- tetragonal Al24 Sr1 Ti7(001) slab (P4/mmm, #123): r2SCAN surface formation energy 1.32 J/m2
- tetragonal Cs1 Se4 Y1(111) slab (P4/nbm, #125): r2SCAN surface formation energy 0.38 J/m2
- NiIrGe2 (Pmn21), (101) surface, no spin: r2SCAN surface formation energy 1.51 J/m2
- rhombohedral As1 Hg1 In1 Se1(01$\bar{1}$5) slab (R3m, #160): r2SCAN+rVV10 surface formation energy 0.61 J/m2
- tetragonal Cu1 Ga1 S4 Zn2(110) slab (I$\bar{4}$, #82): r2SCAN (remark: may be polar) surface formation energy 0.66 J/m2
- orthorhombic As1 Se4 Th5(010) slab (Immm, #71): r2SCAN surface formation energy 0.68 J/m2
- tetragonal Ba1 Pt2 Zn9(101) slab (I4$_1$/amd, #141): r2SCAN surface formation energy 1.03 J/m2
- CaMg7Cd8Te4Se12 (P1), (131) surface: r2SCAN surface formation energy 0.41 J/m2
- monoclinic O7 Sc2 Ti2(021) slab (C2/m, #12): r2SCAN surface formation energy 1.12 J/m2
- Ti2SnO6 (P-31m), (21-31) surface: r2SCAN surface formation energy 1.13 J/m2
- LaCo4B (P6/mmm), (10-10) surface: r2SCAN surface formation energy 1.69 J/m2
- orthorhombic C1 Nb2 Zr1(110) slab (Cmmm, #65): r2SCAN+rVV10 surface formation energy 2.75 J/m2
- orthorhombic C3 Nb1 Ta2(103) slab (Immm, #71): r2SCAN surface formation energy 1.68 J/m2
- Zn6GeSi2Se12 (I-42m), (103) surface: r2SCAN surface formation energy 0.31 J/m2
- triclinic Ag16 Rh1 Se32 Y15(11$\bar{1}$) slab (P1, #1): r2SCAN surface formation energy 0.55 J/m2
- monoclinic Be1 Ir2 Tb2(11$\bar{1}$) slab (C2/c, #15): r2SCAN surface formation energy 1.32 J/m2
- rhombohedral In1 Mn2 Pd4 Sb1(11$\bar{2}$0) slab (R$\bar{3}$m, #166): r2SCAN surface formation energy 1.04 J/m2
- Bi2S6O21 (P-1), (001) surface: r2SCAN surface formation energy 0.10 J/m2
- tetragonal La1 Mg1 Si2(110) slab (I4$_1$/amd, #141): r2SCAN surface formation energy 1.06 J/m2
- Ti3GeC2 (P63/mmc), (0001) surface: r2SCAN surface formation energy 2.60 J/m2
- HgSb2O6 (P-31m), (10-12) surface: r2SCAN surface formation energy 0.96 J/m2
- monoclinic Al4 W1(041) slab (Cm, #8): r2SCAN surface formation energy 1.61 J/m2
- tetragonal P4 Si1 Sn1 Zn2(121) slab (I$\bar{4}$, #82): r2SCAN+rVV10 surface formation energy 1.09 J/m2
- orthorhombic O2 Sr1(110) slab (Immm, #71): r2SCAN surface formation energy 0.51 J/m2